According to PBEsol, cesium silver indium chloride double perovskite (remark: doubtful) has a low-frequency dielectric constant of 9.9.
According to PBE, Ca3PbF8 [P4/mmm] has a low-frequency dielectric constant of 12.1.
At the PBE level, C2PtRb2 [P-3m1] (in the unit cell of K2PtC2) (remark: doubtful) shows a low-frequency dielectric constant of 11.4.
At the PBE level, ordered Ge0.75Si0.25O2 [P2] shows a low-frequency dielectric constant of 14.4.
According to PBEsol, rutile hafnia (remark: doubtful) has a low-frequency dielectric constant of 26.1. In experiments on HfO2 (phase not stated), the static permittivity is 25 (298 K).
According to r2SCAN+D3(BJ)-ATM, zinc-blende AlP [F-43m] has a low-frequency dielectric constant of 9.4. Experimentally, it has a static permittivity of 9.8 (zincblende, 298 K).
According to PBEsol, FH2La [P6/mmm] (remark: doubtful) has a low-frequency dielectric constant of 15.3.
At the PBEsol level, NaBr [Fm-3m] (on the lattice of NaCl) shows a low-frequency dielectric constant of 4.9. When unstrained NaBr (NaCl type, Fm-3m) is measured, the static permittivity is 6.4 (infrared reflectivity oscillator fit).
According to r²SCAN, tetragonal yttrium oxychloride [P4/nmm] (under +1.12% shear between [001] and [100]) has a low-frequency dielectric constant of 16.2.
According to r²SCAN, ordered Sc0.5In0.5N [R-3m] (uniaxial strain ∥ [0001]: -1.5%) has a low-frequency dielectric constant of 38.6.
According to PBEsol, tetragonal CsAuCl3 perovskite [I4/mmm] (+0.8% uniaxial strain along [001]) (remark: doubtful) has a low-frequency dielectric constant of 18.3.
According to PBE+D3(BJ), 2H-lead(II) iodide [P-3m1] (ε_biax = -1.2% in the (0001) plane) has a low-frequency dielectric constant of 15.7. Experiment gives unstrained PbI2 (hexagonal, P-3m1) a static permittivity of 21.
At the PBEsol level, AsB4P2Sb [Pmm2] (remark: doubtful) shows a low-frequency dielectric constant of 10.7.
At the PBE level, gamma-magnesium hydride [Pbcn] shows a low-frequency dielectric constant of 11.0.
At the PBE level, Mg2O3Zn [Immm] (ε_biax = -2% in the (010) plane) shows a low-frequency dielectric constant of 14.9.
According to PBEsol, ordered Sc0.5Al0.5N [P-4m2] has a low-frequency dielectric constant of 11.1.
According to PBE+D3(BJ), ZrSSe [P-3m1] (on the lattice of SnSSe) (remark: doubtful) has a low-frequency dielectric constant of 43.9.
At the PBE level, C2SiTi [P6_3mc] (remark: doubtful) shows a low-frequency dielectric constant of 19.3.
At the PBEsol level, ordered In0.5Al0.5P [P-4m2] (ε_biax = -1.5% in the (001) plane) shows a low-frequency dielectric constant of 12.0.
According to r²SCAN, niobium(V) oxide [Pbam] (uniaxial strain ∥ [010]: -0.5%) has a low-frequency dielectric constant of 19.4. Measurements on unstrained Nb2O5 (amorphous) find a static permittivity of 41.4 (ac value).
According to PBEsol, ordered BeSe0.25S0.75 [P-43m] has a low-frequency dielectric constant of 7.4.
According to PBE, ordered Al0.5Ga0.5P [P-4m2] has a low-frequency dielectric constant of 11.7.
According to PBE, Al3AsSb2 [Imm2] (remark: doubtful) has a low-frequency dielectric constant of 13.2.
According to PBE, ordered Mg0.75Zn0.25O [Pm-3m] (uniaxial strain ∥ [110]: -0.5%) has a low-frequency dielectric constant of 13.7.